Computed values

C1 Cu1 N1 Se1 (space group #186), lattice parameters set to CuCNS values / r²SCAN / lowest zone-centre optic mode frequency (negative when imaginary): -29.78 cm-1
Cu2 In1 Sn4 (space group #166), (11$\bar{2}$0) plane strained biaxially by +2%, remaining dimensions unchanged / r²SCAN / lowest zone-centre optic mode frequency (negative when imaginary): 48.05 cm-1